compound; space group; system; functional; remark; result
trigonal Hf₆In₂N; P-3m1; (0001) facet, 15.3 Å film; r2SCAN meta-GGA; -; density of states within about 0.2 eV of the Fermi energy 1.017 states/eV per atom
orthorhombic CaLaSi₂; Cmcm; (001) facet, 13.1 Å film; r2SCAN meta-GGA; -; density of states within about 0.2 eV of the Fermi energy 0.421 states/eV per atom
tetragonal CaScTiPt₂; I-4m2; -; r2SCAN-L; -; density of states within about 0.2 eV of the Fermi energy 0.864 states/eV per atom
tetragonal ZrPd₃; I4/mmm; (100) facet, 4.0 Å film; DFT (PBEsol); -; density of states within about 0.2 eV of the Fermi energy 0.757 states/eV per atom
orthorhombic Ta₃Mo; Imma; (110) facet, 7.9 Å film; HSE06 hybrid DFT; -; density of states within about 0.2 eV of the Fermi energy 0.811 states/eV per atom
MgTaPt₂; -; film, in (110) orientation,, about 12 Å thick, with In for the outermost Mg; r2SCAN meta-GGA; doubtful; density of states within about 0.2 eV of the Fermi energy 0.457 states/eV per atom
hexagonal CoCu₂; P-6m2; -; r2SCAN meta-GGA; -; "density of states within about 0.2 eV of the Fermi energy 0.475 states/eV per atom; degree of spin polarisation around EF -36.76 %; max. atomic spin moment ms 1.940 Bohr magnetons"
tetragonal Co₅GeSi₄; P4/m; (110) facet, 9.1 Å film; DFT (PBEsol); -; density of states within about 0.2 eV of the Fermi energy 0.579 states/eV per atom
Ag7Cu2; P-3m1; (10-10) surface, 9.8 Å film; HISS; -; density of states within about 0.2 eV of the Fermi energy 0.236 states/eV per atom
tetragonal Y₂ZnAl; P4/mmm; (110) facet, 5.0 Å film; HSE12+SOC; doubtful; density of states within about 0.2 eV of the Fermi energy 0.715 states/eV per atom
AgZnGa; -; film, in (11-20) orientation,, about 9 Å thick; DFT (PBEsol); doubtful; density of states within about 0.2 eV of the Fermi energy 0.318 states/eV per atom
monoclinic CoCr₂Te₄; C2/m; -; r2SCAN meta-GGA; -; "density of states within about 0.2 eV of the Fermi energy 0.319 states/eV per atom; degree of spin polarisation around EF 23.49 %; max. atomic spin moment ms 3.339 Bohr magnetons"
trigonal MgZrSb₂; P-3m1; (10-10) facet, 14.1 Å film; optB86b-vdW; -; density of states within about 0.2 eV of the Fermi energy 0.354 states/eV per atom
WCo2Pt; I-4m2; (100) surface, 3.7 Å film; r2SCAN+rVV10; -; "density of states within about 0.2 eV of the Fermi energy 0.569 states/eV per atom; degree of spin polarisation around EF 22.77 %; max. atomic spin moment ms 1.942 Bohr magnetons"
hexagonal LaNiSb; P6₃/mmc; (11-20) facet, 10.9 Å film; DFT-LDA; -; density of states within about 0.2 eV of the Fermi energy 0.306 states/eV per atom
rhombohedral FePtPdNi; R3m; (11-20) facet, 4.0 Å film; DFT (PBEsol); -; "density of states within about 0.2 eV of the Fermi energy 1.293 states/eV per atom; degree of spin polarisation around EF -64.79 %; max. atomic spin moment ms 3.039 Bohr magnetons"
BaCu2Al; -; (11-20) film, about 13 Å thick (on the ordered crystal's own axes), with Sr for the outermost Ba; HSE06 hybrid DFT; doubtful; density of states within about 0.2 eV of the Fermi energy 0.614 states/eV per atom
BaCaZn; -; film, in (100) orientation,, about 14 Å thick (on the ordered crystal's own axes), with Cd for the outermost Ca; vdW-DF3-opt2; -; density of states within about 0.2 eV of the Fermi energy 1.009 states/eV per atom
hexagonal YNbN₂; P6₃/mmc; -; DFT-LDA; -; density of states within about 0.2 eV of the Fermi energy 0.015 states/eV per atom
monoclinic Mn₅Fe₂; C2/c; (001) facet, 9.4 Å film; DFT (PBEsol); doubtful; "density of states within about 0.2 eV of the Fermi energy 1.267 states/eV per atom; degree of spin polarisation around EF -2.29 %; max. atomic spin moment ms 2.866 Bohr magnetons"
tetragonal Ga₂SnBi₂; I4/mmm; (101) facet, 3.7 Å film; HSE06 hybrid DFT; doubtful; density of states within about 0.2 eV of the Fermi energy 0.532 states/eV per atom
tetragonal Sc₄TiSb₅; I4/mmm; (001) facet, 14.4 Å film; vdW-DF2; -; density of states within about 0.2 eV of the Fermi energy 0.411 states/eV per atom
orthorhombic TiNbRu₃Al; Amm2; (010) facet, 4.3 Å film; rMS-RPBEl; -; density of states within about 0.2 eV of the Fermi energy 0.660 states/eV per atom
tetragonal Pd₆ZnSi; I4/mmm; -; vdW-DF2; -; density of states within about 0.2 eV of the Fermi energy 0.456 states/eV per atom